| Compound | System | Theory | Remark | Recoil energy at the ejection threshold [eV] | Threshold recoil energy divided by the unrelaxed removal energy |
|---|---|---|---|---|---|
| initially bare Al(100), then modified (added Cl: 3.1 per nm²) | recoil ejection of AlCl from the surface, kick along the outward normal to the group fragment of 1 Al and 1 Cl as a whole, which has 1 Al-Al and 2 Al-Cl bonds to the surface and whose Al lies 1.87 Å below the highest atom, 1.27 nm² cell at 0 K | r2SCAN molecular dynamics | this method missed its lab check on differences between elements' cohesive energies; the threshold for a recoil of one of its atoms alone could be quite different | 4.88 | 1.62 |
| bare Au(100) | recoil ejection of Au from the surface, kick along the outward normal to the Au atom, which has 8 Au-Au bonds to the surface and is outermost, 1.35 nm² cell at 0 K | r2SCAN molecular dynamics | this method missed its lab check on differences between elements' cohesive energies | 4.34 | 1.10 |
| initially bare cubic TaN(100), then modified (N replaced by 3 F: 1.3 per nm²) | recoil ejection of F from the surface, F recoil perpendicular to and away from the surface, outermost site, 1 F–Ta surface bond, cell area 0.77 nm², 0 K | r2SCAN molecular dynamics | not checked against measurements; the fragment may still share charge with the slab where its flight was stopped | 6.10 | 1.00 |